First-principles data

TlUO3 (space group Pm-3m, #221) / HSE06 / calculated band gap 3.6 eV